Calculated properties

Compound & Space group & Case & Method & Remark & Result \\
\hline
zircon (ZrSiO4) & - & silicon-site phosphorus paired with a silicon-site vacancy (P_Si–V_Si), charge 0, spin 1/2, about Cs symmetry, nucleus: Zr with 8 O at 2.11 to 2.27 Å, 4.83 Å from the atom with the most spin & HSE06 & the isotropic part is numerically unsure by about 3 MHz; the isotropic part lacks core polarization & isotropic ⁹¹Zr HFCC 0.47 MHz \\
monoclinic HfO2(-111) fluorinated to 18.3 F atoms/nm² & - & Ta atom (bonded to 5 N) of intact adsorbed Ta(NMe2)5, coverage 0.76 × 10¹⁴ cm⁻² & r²SCAN ΔSCF on r²SCAN+rVV10 geometries & not checked against measurements; the surface is metastable, as it has a lower form; a bond of the surface opens; less sure for a transition metal in a compound & Ta 4f7/2 XPS shift relative to Ta bonded to 5 N in pentakis(dimethylamido)tantalum vapor 3.48 eV; initial-state part of the Ta 4f7/2 shift (relative to Ta bonded to 5 N in gaseous Ta(NMe2)5) 4.14 eV; final-state (screening) part of the Ta 4f7/2 shift (relative to Ta bonded to 5 N in gaseous Ta(NMe2)5) -0.66 eV \\
HfZrO4 & Pc & hafnium-site gallium paired with hafnium-site yttrium (Ga_Hf–Y_Hf), polar orthorhombic phase, Hf and Zr in alternate (001) planes, charge -1, spin 1/2, about C1 symmetry, nucleus: Zr with 7 O at 2.02 to 2.27 Å, 2.27 Å from the atom with the most spin & HSE06 & a lower, rearranged state exists; the isotropic part is numerically unsure by about 3 MHz; the isotropic part lacks core polarization & smallest-magnitude principal value of the ⁹¹Zr hyperfine tensor 5.99 MHz; ⁹¹Zr principal hyperfine coupling constant of intermediate magnitude 6.30 MHz; largest-magnitude principal value of the ⁹¹Zr hyperfine tensor 6.88 MHz \\
IrF5(a) → IrF4(a) + F(a) on the Ir(100) facet & - & - & r²SCAN+rVV10//rev-vdW-DF2 & the same calculation in rev-vdW-DF2 missed its lab check & transition-state energy relative to the adsorbed reactant 0.59 eV \\